First-principles data

WP2 in C2/m, Sb substituting for P (6-fold site), 1 in 24 by GGA-PBEsol → density of states within about 0.4 eV of the Fermi level 0.323 states/eV per atom
cesium zinc arsenide (CsZn4As3) in P4/mmm, neutral missing As atom (4-fold site), periodic cell with 32 atoms by GGA-PBEsol → density of states within about 0.4 eV of the Fermi level 0.145 states/eV per atom
barium palladium silver antimonide (Ba2Pd3AgSb4) in P-4m2, neutral Ag interstitial, periodic cell with 30 atoms by r2SCAN+SOC → density of states within about 0.4 eV of the Fermi level 0.399 states/eV per atom
Ta5B2Ge in I4/mcm by GGA-PBEsol → density of states within about 0.4 eV of the Fermi level 0.342 states/eV per atom